First-principles data

CsK2RbI2Br2 in I-4m2, neutral K vacancy (next to 4 Br and 2 I), 32-atom cell by DFT (PBEsol) (remark: doubtful: the moment doesn't fit the electron count, so bands are partly filled on this k-mesh) → net spin moment of the cell 0.836 μB, largest spin moment on one atom 0.129 μB